{"compound": "LaPdSb(10-12) slab", "space_group": "No. 186", "method": "r2SCAN+rVV10", "surface energy per unit area [J/m2]": 1.1}
{"compound": "Ca2(PF6)2ClF", "space_group": "No. 2", "method": "r²SCAN", "mean atomic volume [Å³/atom]": 13}
{"compound": "RbAs4O6I", "space_group": "P6/mmm", "system": "(0001) surface", "method": "r2SCAN+rVV10", "IE (semilocal DFT) [eV]": 6.24, "electron affinity (semilocal DFT) [eV]": 3.24}
{"compound": "Cs2S3", "space_group": "No. 36", "system": "H interstitial defect", "method": "r2SCAN+rVV10, against HSE06's band edges", "donor transition level below the conduction band minimum [eV]": 2.01, "acceptor level of interstitial hydrogen above the valence-band maximum [eV]": 1.02, "deepest defect transition level, from the nearer of the VBM and CBM [eV]": 1.02}
{"compound": "LaInI", "space_group": "No. 166", "method": "r2SCAN+rVV10", "net magnetic moment μ [μB/atom]": 0.0}
{"compound": "GaAs–GaP alloy (20% GaP) doped with Be to 10^19.3 cm⁻³, grown at 1000 °C, anion share 0.45 and a hydrogen partial pressure of 10^−1 bar, with a post-growth anneal at 550 °C", "method": "Our DFT code (r2SCAN)", "log₁₀ solid solubility (cm⁻³)": 20.88, "dopant supersaturation [eV]": -0.755}
{"compound": "Ca2LuNbO6", "space_group": "No. 14", "method": "r²SCAN", "density [g/cm3]": 5.77, "E_hull (compound itself excluded from the hull) [meV per atom]": -5, "cohesive energy E_c [eV atom⁻¹]": 6.60}
{"compound": "crystal of silicon grown at 1050 °C with gallium impurities at a density of 10^18.9 cm⁻³", "method": "Our DFT code (r2SCAN)", "log10 of the free hole concentration p in cm⁻³": 18.90, "acceptor level measured from the valence-band edge [eV]": 0.0398, "dopant supersaturation [eV]": -0.546}
{"compound": "ZnTe, doped with 10^18.02 cm⁻³ Sb, grown at 550 °C with anion share 1", "method": "VASP (PBEsol)", "log10 of the free hole concentration p in cm⁻³": 18.27, "acceptor level measured from the valence-band edge [eV]": 0.0632, "dopant supersaturation [eV]": 0.742}
{"compound": "TlYO2(NO3)2", "space_group": "No. 13", "method": "r2SCAN+rVV10", "net magnetic moment μ [μB/atom]": 0.0}
{"compound": "K3NaCr2O8", "space_group": "P-3m1", "method": "r²SCAN", "theoretical bandgap [eV]": 3.3}
{"compound": "Li4Lu5Po8Te2", "space_group": "No. 164", "method": "r2SCAN+rVV10", "net magnetic moment μ [μB/atom]": 0.0}
{"compound": "Ce2Ac2O7", "space_group": "No. 227", "method": "r²SCAN", "theoretical E_g^dir [eV]": 2.57}
{"compound": "I-Cu2WS4", "method": "r²SCAN", "net magnetic moment μ [μB/atom]": 0.0}
{"compound": "Al2Ga34N36 containing zinc as an impurity", "method": "VASP (PBE+U)", "hole capture barrier height [eV]": 0.0514, "emission energy [eV]": 2.51}
{"compound": "Ge- and Si-decorated (10-12) TB in Ru", "method": "GGA-PBE", "interface separation work (W_sep) [J/m2]": 4.65, "embrittlement potency [eV per solute]": 0.832, "ΔE_seg of the most weakly bound solute [eV]": -1.09, "grain boundary excess volume per unit area [angstrom]": 0.737}
{"compound": "Ba4Pd11Cd2H2(0001) slab", "space_group": "No. 166", "method": "r²SCAN", "work function Φ [eV]": 1.8}
{"compound": "LaB6", "space_group": "Pm-3m", "method": "GGA-PBE", "formation energy per atom [eV atom⁻¹]": -0.6, "experiment": "formation enthalpy = -400 kJ/mol (cubic hexaboride)"}
{"compound": "NiAlSi", "space_group": "No. 216", "method": "r²SCAN", "formation energy per atom [eV atom⁻¹]": -0.5}
{"compound": "Ca2AcMg4Ge4(001) slab", "space_group": "No. 71", "method": "r²SCAN", "surface energy per unit area [J/m2]": 0.8}
{"compound": "Nb2SiTe2", "space_group": "No. 139", "method": "r2SCAN+rVV10", "formation energy per atom [eV atom⁻¹]": -0.3}
{"compound": "GaAs + 1 Te − 3 As (charge −1, config. 480523)", "method": "Our DFT code (PBEsol)", "energy relative to the starting structure [eV]": -0.54}
{"compound": "zinc-blende BePo", "space_group": "No. 216", "method": "r2SCAN+rVV10", "net magnetic moment μ [μB/atom]": 0.0}
{"compound": "PbMgGe2Cl14(0001) slab", "space_group": "No. 163", "method": "HSE06, with the vacuum from r2SCAN+rVV10", "HSE06 depth of the valence band maximum below the vacuum level [eV]": 9.04, "depth of the HSE06 conduction band edge below the vacuum level at the most stable surface [eV]": 6.09}